{"compound": "Cd4AgGaO6", "space_group": "P2/m", "method": "DFT (PBEsol)", "average nearest-neighbor distance at the 2-coordinate Ag site [Å]": 2.334}
{"compound": "CdSbS2Br", "space_group": "C2/m", "system": "-3% uniaxial strain along [100]", "method": "r2SCAN meta-GGA", "lowest Γ-point phonon frequency excluding acoustic modes (imaginary reported as negative) [cm-1]": 23.93, "mean high-frequency relative permittivity": 7.404, "zero-frequency electronic refractive index (directional average)": 2.721}